DFT-PBEsol gives the neutral point defect Si_{i} in FeB-type HfSi (cell size N_atoms = 32) an average DOS within approximately ±0.4 eV of the Fermi level of 0.341 states/eV per atom. DFT (r2SCAN) predicts that the (0 1 0) surface plane of orthorhombic Ba3Cu2O5 (Immm) (4.0 Å slab) has a calculated direct band gap of 0.330 eV.